Task: estimate the r2SCAN+U result for Ca2CoO4 (space group No. 227).
Answer: largest atomic moment 3.07 μB, magnetisation 0.00 T and lead of parallel spins over the best other order -15 meV per magnetic atom

Task: estimate the DFT-r2SCAN result for YNi4B (space group No. 191).
Answer: shear modulus 83.5 GPa and Young's modulus 216 GPa

Q: What does DFT-r2SCAN give for the (110) ZrCu2Cd surface (space group No. 225)?
A: The surface energy is 1.68 J/m2.

Task: estimate the HSEsol result for Cs2Ba3SnCl4 (space group Immm).
Answer: net magnetic moment 0.00 μB/atom